Q: What does PET-OMAD-S (machine-learned potential) give for GaB4As4Sb (space group I-4)?
A: The C44 is 96.65 GPa, the largest normal-mode wavenumber at the simulation cell's Brillouin-zone center is 645.5 cm⁻¹, the Poisson's ratio (Hill) is 0.207, the hardness (Vickers, empirical estimate) is 12.19 GPa, the aggregate compressional wave velocity VP is 6.261 km/s and the vt (polycrystal) is 3.807 km/s.

Q: What does PET-MAD-S 1.6 (machine-learned potential) give for trigonal C2NbMo3 (space group P-3m1)?
A: The C44 is 81.16 GPa, the largest normal-mode wavenumber at the simulation cell's Brillouin-zone center is 665.2 cm⁻¹, the mixing enthalpy with respect to P-3m1 CMo2 and P-3m1 CNb2 is -16.71 meV/atom, the Poisson's ratio (Hill) is 0.317, the aggregate compressional wave velocity VP is 6.658 km/s and the vt (polycrystal) is 3.444 km/s.

Q: What does LDA give for Sr2AgAl (space group Fm-3m)?
A: The C44 is 27.85 GPa, the Poisson's ratio (Hill) is 0.312, the aggregate compressional wave velocity VP is 3.526 km/s, the vt (polycrystal) is 1.842 km/s and the Debye characteristic temperature from elastic data is 202.6 K.

Q: What does MACE-MPA-0+D3(BJ) (machine-learned potential) give for rhombohedral Mo2SSe2Te (space group R3m)?
A: The C44 is 10.42 GPa and the Poisson's ratio (Hill) is 0.287.